Crystal & Space group & Functional & Result \\
\hline
Y$_{2}$ZrIr$_{3}$ & P$\bar{3}$m1 & r²SCAN & ε″ (interband, 0.5 eV) 78; ε″ (interband, 0.75 eV) 37; ε″ (interband, 1 eV) 28; ε″ (interband, 1.25 eV) 24; ε″ (interband, 1.5 eV) 17; ε″ (interband, 2 eV) 12 \\
C$_{18}$H$_{9}$BO$_{3}$ & C2/c & r2SCAN+rVV10 & hole mass along the b-axis 4.9 m₀; m$_{h}$* (30° from c*) 6.5 m₀; hole mass 11° off [10$\bar{1}$] 7.1 m₀ \\